{"formula": "bare hexagonal La2O3(0001)", "case": "ordered monolayer of the thiol C10H5F17S (R-SH → RS* + H*, R = 1H,1H,2H,2H-perfluorodecyl, H* on a surface anion), 2.49 molecules per nm², 1 per cell", "xc": "rev-vdW-DF2", "remark": "not checked against measurements; includes a rearrangement of the surface", "reaction energy per molecule (from the uncoated surface and the gas, negative if favourable) [eV]": -1.75, "reaction energy per area (from the uncoated surface and the gas, negative if favourable) [eV/nm²]": -4.4}